First-principles data

* rhombohedral SrMgOS (R3m, #160), pressurized to 8 GPa: DFT-PBE calculated band gap 2.4 eV
* HfZrTiTe6 (R3): DFT (LDA) DOS within ~0.2 eV of EF 0.407 states/eV per atom
* rhombohedral Y₃Co₂Ni₇ (R3̄m, #166): DFT-PBE lattice constant a 4.956 Å, unit-cell edge length c 24.41 Å
* trigonal Fe₂PtNi (P3m1, #156): SevenNet-0 (machine-learned potential) Hill shear modulus 44.90 GPa, Hill-averaged Young's modulus 126.8 GPa, elastic modulus C11 292.6 GPa, elastic modulus C12 233.1 GPa, elastic modulus C13 176.8 GPa, elastic modulus C33 393.4 GPa